Calculated properties

According to r²SCAN ΔSCF on r²SCAN+rVV10 geometries, a surface Si atom (bonded to 3 Si, and to F of the adsorbate; 2.8 Å below the adsorbate-free surface's top heavy atom) beside reacted NF3 (split into N (on Si) and 3 × F (on Si)) on Si(100)-(2×1) with one NH₂ and one H coadsorbed on each dimer in a non-alternating arrangement along the row (at a coverage of 0.85/nm²) (remark: other products may be lower) has a Si 2p3/2 core-level binding energy (CLBE, from the surface's pre-adsorption vacuum level, aligned to one measured peak) of 104.33 eV, a ΔBE(Si 2p3/2) vs. the substrate peak of 1.08 eV, a Si 2p3/2 initial-state shift vs. the substrate line of 0.78 eV and a final-state contribution to the Si 2p3/2 core-level shift relative to the substrate peak of 0.30 eV.

At the r²SCAN ΔSCF on r²SCAN+rVV10 geometries level, a surface Si atom (bonded to H and 3 N; 0.5 Å above the adsorbate-free surface's top heavy atom) beside reacted SiH4 (split into SiH3 (on N) and H (on Si)) on beta-Si₃N₄ (101̄0) (clean surface) (at a coverage of 0.76/nm²) (remark: its lab check passed, but had no case like this; other products may be lower) shows a Si 2p3/2 core-level binding energy (CLBE, from the surface's pre-adsorption vacuum level, aligned to one measured peak) of 107.35 eV, a ΔBE(Si 2p3/2) vs. the substrate peak of -0.04 eV, a Si 2p3/2 initial-state shift vs. the substrate line of -0.29 eV and a final-state contribution to the Si 2p3/2 core-level shift relative to the substrate peak of 0.25 eV.